DFT results

tetragonal In₇P₅As₂ in No. 119, +3% (100) biaxial strain
functional: DFT-r2SCAN
lattice constant c: 42.95 Å
density: 4.761 g/cm³
mean distance to the nearest neighbour: 2.599 Å
shortest distance from P to its first shell of neighbours: 2.583 Å
longest distance from P to its first shell of neighbours: 2.623 Å
strain normal to the (100) plane: -1.776 %

monoclinic indium disilicate in No. 14
functional: DD-r2SCANH
calculated smallest direct gap: 6.236 eV

Pt2NiGe3 in R3m
functional: r2SCAN+rVV10
volume: 17 Å³/atom

trigonal Sc₆AsN₅ in No. 157
functional: DFT-PBEsol
formation energy: -1.6 eV/atom

rhombohedral Nb₄N₃ (niobium nitride) in No. 166
functional: PET-MAD-S 1.6 (machine-learned potential)
formation energy: -1.0 eV/atom

orthorhombic Sr₃CaO₄ (strontium calcium oxide) in No. 65
functional: DFT-r2SCAN
lattice constant a: 7.195 Å
lattice constant b: 10.17 Å
lattice constant c: 3.595 Å
density: 4.635 g/cm³
mean distance to the nearest neighbour: 2.518 Å

Ge2S3H2 in R-3, +0.75% biaxial strain in the (0001) plane
functional: HSE06+D3
volume: 22 Å³/atom

monoclinic Hg₃SeTe₂ in No. 5
functional: DFT-PBEsol
volume: 28 Å³/atom